Li₂Ta₂O₃Te₃ (R3) by PBE => electronic density of states near the Fermi level (within about 0.2 eV) 0.434 states/eV per atom
manganese silicon nitride (Pna2₁), (010) plane strained biaxially by -1% by PBEsol => harmonic mean of the directional hole effective masses 1.168 m0, largest on-site spin moment 3.889 μ_B, E_strained − E_unstrained 2.355 meV atom⁻¹, mean in-plane stress σ∥ (positive = tensile) -3.491 GPa
Cs₂PtH₃F₃ (Fmm2) by PBEsol => formation enthalpy -1.34 eV per atom
PbMgFeH₆ (F4̄3m), P = 12 GPa by PBE (remark: doubtful: the gap is so narrow that the bands may be inverted) => harmonic mean of the directional hole effective masses 1.009 m0
2H-ScCuO₂ (P6₃/mmc), (101̄0) plane strained biaxially by -2.4% by optB88-vdW => calculated band gap Eg 2.34 eV [experiment: unstrained ScCuO2 (phase not stated): optical gap 3.3 eV]
CdSiSeTe₂ (R3m), (0001) plane strained biaxially by -3.6% by PBE+rVV10L (remark: doubtful: the k-mesh, or the interpolation on it, may be too coarse) => electronic density of states near the Fermi level (within about 0.2 eV) 0.436 states/eV per atom
cristobalite-type boron arsenate, (110) plane strained biaxially by +1.5% by HSE06@PBE => calculated lowest direct band-gap energy E_dir 6.898 eV
CSi₃ (R3m) by PBE => bulk modulus B0 95 GPa
Cu₂AlGaO₄ (P3̄m1) by MACE-MPA-0 (machine-learned potential) => lowest optical-branch frequency at the BZ center (negative for an imaginary mode) 62.42 cm^-1
1T-nickel ditelluride by PET-OMat-S (machine-learned potential) (remark: doubtful: it includes the strain energy of another functional's geometry) => formation enthalpy -0.23 eV per atom [experiment: formation enthalpy -21 kcal/mol (298 K)]
CaZnCl4, sheet, +3% biaxial strain in its plane by PBE => E_vac − E_VBM 7.82 eV
CdIn2Se4 (P-42m), -0.5% biaxial strain in the (001) plane by LDA => harmonic mean of the directional hole effective masses 0.709 m0
β-Bi₂Pd by PBE+D3(BJ) => elastic constant C13 54.29 GPa, elastic constant C33 83.38 GPa, elastic constant C44 22.93 GPa, Poisson's ratio νH in the Hill approximation 0.356, longitudinal wave speed cL in a polycrystal 2.891 km/s, transverse wave speed cT in a polycrystalline solid 1.366 km/s
WMoTe4, sheet by PBE => E_vac − E_VBM 4.72 eV
Pb4SnSe5 (I4/mmm), +1.5% biaxial strain in the (001) plane by PBEsol => lattice constant a 4.357 Å, cell parameter along the c axis 30.29 Å, ρ_calc 7.752 g/cm^3, mean nearest-neighbor separation 3.010 Å, shortest Pb nearest-neighbour distance 3.017 Å, distance from Pb to its farthest first-shell neighbor 3.081 Å
GeHfO4 (Cmmm) by mBJ => electron band mass 0.43 m0